compound & symmetry & system & experimental value & method & remark & result \\
\hline
Ti$_{2}$V$_{3}$C$_{4}$ & C2/m & - & - & SOGGA & - & mean density of states in a window of roughly ±0.2 eV centred on E$_{F}$ 0.411 states/eV per atom \\
VMo & Fd$\bar{3}$m & - & - & OFR2 & - & mean density of states in a window of roughly ±0.2 eV centred on E$_{F}$ 0.848 states/eV per atom; average electron speed at the Fermi level 5.264 10⁵ m/s \\
Ti$_{2}$VSi$_{3}$ & Amm2 & at a pressure of 4 GPa & - & PBEsol & - & mean density of states in a window of roughly ±0.2 eV centred on E$_{F}$ 0.628 states/eV per atom \\
ZnZr$_{2}$Ti & P4/mmm & - & - & WC & - & mean density of states in a window of roughly ±0.2 eV centred on E$_{F}$ 1.132 states/eV per atom; average electron speed at the Fermi level 2.633 10⁵ m/s \\
Ta$_{3}$Mo$_{5}$ & Amm2 & - & - & LDA & - & mean density of states in a window of roughly ±0.2 eV centred on E$_{F}$ 0.554 states/eV per atom \\
Nb$_{6}$Cu$_{3}$Ag & Amm2 & biaxially strained by -2.25% in the (010) plane & - & PBEsol & - & mean density of states in a window of roughly ±0.2 eV centred on E$_{F}$ 0.584 states/eV per atom; energy relative to the unstrained structure 16.08 meV per atom; average in-plane normal stress (+ tensile, − compressive) -7.705 GPa \\
ordered Ta$_{0.5}$Nb$_{0.5}$P & Pmm2 & - & - & PBEsol & - & mean density of states in a window of roughly ±0.2 eV centred on E$_{F}$ 0.109 states/eV per atom; Hill-averaged shear modulus G$_{H}$ 121.5 GPa; VRH-averaged elastic modulus E 305.8 GPa; Poisson's ratio (Voigt–Reuss–Hill average) 0.259; longitudinal wave velocity of the polycrystalline aggregate 6.442 km/s; transverse sound velocity v$_{t}$ of the polycrystalline aggregate 3.675 km/s \\
ordered Hf$_{0.75}$Ti$_{0.25}$C & P4/mmm & - & - & HSE06 & - & mean density of states in a window of roughly ±0.2 eV centred on E$_{F}$ 0.083 states/eV per atom \\
Ag$_{5}$Li & Pmmm & same cell size and shape as Ag$_{5}$Cu & - & AM05 & - & mean density of states in a window of roughly ±0.2 eV centred on E$_{F}$ 0.264 states/eV per atom \\
TaTiWMo & F$\bar{4}$3m & - & - & HSE06 & - & mean density of states in a window of roughly ±0.2 eV centred on E$_{F}$ 0.968 states/eV per atom; average electron speed at the Fermi level 6.401 10⁵ m/s \\
WTaSi2C4 & P3m1 & - & - & OFR2 & - & mean density of states in a window of roughly ±0.2 eV centred on E$_{F}$ 0.335 states/eV per atom \\
YScSi & I4/mmm & - & - & PBEsol & - & mean density of states in a window of roughly ±0.2 eV centred on E$_{F}$ 1.302 states/eV per atom; Hill-averaged shear modulus G$_{H}$ 49.93 GPa; VRH-averaged elastic modulus E 123.2 GPa; single-crystal elastic constant C11 120.8 GPa; single-crystal elastic constant C12 55.86 GPa; single-crystal elastic constant C13 39.37 GPa \\
SrCaPt3Zn & R3m & at 20 GPa & - & LDA (VWN) & - & mean density of states in a window of roughly ±0.2 eV centred on E$_{F}$ 0.252 states/eV per atom \\
ZrAgAu$_{4}$ & F$\bar{4}$3m & same cell size and shape as ZrAgCu$_{4}$ & - & PBEsol & - & mean density of states in a window of roughly ±0.2 eV centred on E$_{F}$ 0.367 states/eV per atom \\
VAg & P4/nmm & at a pressure of 16 GPa & - & LDA & - & mean density of states in a window of roughly ±0.2 eV centred on E$_{F}$ 0.924 states/eV per atom; average electron speed at the Fermi level 3.265 10⁵ m/s \\
SnSi$_{6}$C & P3m1 & at a pressure of 15 GPa & - & r²SCAN & - & mean density of states in a window of roughly ±0.2 eV centred on E$_{F}$ 0.177 states/eV per atom \\
Zr4CN & Cmmm & - & - & HSE06 & - & mean density of states in a window of roughly ±0.2 eV centred on E$_{F}$ 0.427 states/eV per atom \\
RuPd$_{5}$GeSi$_{2}$ & Amm2 & - & - & AM05 & - & mean density of states in a window of roughly ±0.2 eV centred on E$_{F}$ 0.479 states/eV per atom \\
rock-salt ZrN & Fm-3m & -2.4% biaxial strain in the (111) plane & - & r²SCAN & - & mean density of states in a window of roughly ±0.2 eV centred on E$_{F}$ 0.309 states/eV per atom; average electron speed at the Fermi level 10.34 10⁵ m/s; average in-plane normal stress (+ tensile, − compressive) -11.47 GPa \\
Ag$_{2}$PSe$_{4}$ & I$\bar{4}$2m & - & - & PBEsol & doubtful: it relaxed to a cell whose proportions differ from the given one's by over 8% & mean density of states in a window of roughly ±0.2 eV centred on E$_{F}$ 0.657 states/eV per atom; single-crystal elastic constant C11 30.32 GPa; single-crystal elastic constant C12 31.63 GPa; single-crystal elastic constant C13 28.20 GPa; single-crystal elastic constant C33 32.00 GPa; single-crystal elastic constant C44 2.93 GPa \\
Sc2MnIr2Sn & P-3m1 & - & - & v2-sregTM & - & mean density of states in a window of roughly ±0.2 eV centred on E$_{F}$ 0.404 states/eV per atom; spin polarization near E$_{F}$ 26.03 %; maximum site-projected spin moment 3.696 μB \\
MgTiPt$_{6}$ & P4/mmm & - & - & rev-vdW-DF2 & - & mean density of states in a window of roughly ±0.2 eV centred on E$_{F}$ 0.654 states/eV per atom \\
GeSiC & P3m1 & at a pressure of 9 GPa & - & r²SCAN & - & mean density of states in a window of roughly ±0.2 eV centred on E$_{F}$ 0.174 states/eV per atom \\
Ag$_{5}$Cu & Pmmm & - & - & vdW-DF-cx & - & mean density of states in a window of roughly ±0.2 eV centred on E$_{F}$ 0.269 states/eV per atom \\
AlB$_{3}$P$_{2}$As$_{2}$ & P3m1 & (0001) biaxial strain, ε$_{∥}$ = +2%, ε$_{⊥}$ = 0 & - & LDA & - & mean density of states in a window of roughly ±0.2 eV centred on E$_{F}$ 0.131 states/eV per atom; energy relative to the unstrained structure 8.592 meV per atom; average in-plane normal stress (+ tensile, − compressive) 5.157 GPa \\
fluorite-type cobalt disilicide & - & biaxially strained by +3% in the (110) plane & unstrained CoSi2 (Fm-3m): plasma energy = 5.8 eV (optical) & r²SCAN & - & mean density of states in a window of roughly ±0.2 eV centred on E$_{F}$ 0.344 states/eV per atom; average electron speed at the Fermi level 7.307 10⁵ m/s; ħω_p (directional average) 6.309 eV; direction-averaged ρλ 9.623 10⁻¹⁶ Ω m²; energy relative to the unstrained structure 20.52 meV per atom; average in-plane normal stress (+ tensile, − compressive) 7.802 GPa \\
rock salt lanthanum monoxide & Fm$\bar{3}$m & biaxially strained by -1.5% in the (001) plane & - & PBEsol & - & mean density of states in a window of roughly ±0.2 eV centred on E$_{F}$ 0.484 states/eV per atom; average electron speed at the Fermi level 7.206 10⁵ m/s; ħω_p (directional average) 6.836 eV; free-carrier plasma energy in the ab plane 6.878 eV; c-axis unscreened plasma energy 6.751 eV; direction-averaged ρλ 8.401 10⁻¹⁶ Ω m² \\
Mg$_{3}$CuGa$_{2}$Al$_{3}$ & P$\bar{6}$2m & - & - & HSE06 & - & mean density of states in a window of roughly ±0.2 eV centred on E$_{F}$ 0.270 states/eV per atom \\
YPdZn$_{4}$ & R3m & - & - & SG4 & - & mean density of states in a window of roughly ±0.2 eV centred on E$_{F}$ 0.518 states/eV per atom \\
Sr$_{5}$Al & R32 & - & - & MS-B86bl & doubtful: the average over energy may be far from the value at the Fermi level itself, and can even change the other way & mean density of states in a window of roughly ±0.2 eV centred on E$_{F}$ 1.171 states/eV per atom \\
IrPdSi$_{2}$ & Pmc2$_{1}$ & - & - & r²SCAN & - & mean density of states in a window of roughly ±0.2 eV centred on E$_{F}$ 0.194 states/eV per atom \\
NbMoSeTe$_{3}$ & P3m1 & - & - & HSE06 & - & mean density of states in a window of roughly ±0.2 eV centred on E$_{F}$ 0.136 states/eV per atom; spin polarization near E$_{F}$ -60.60 %; maximum site-projected spin moment 0.602 μB \\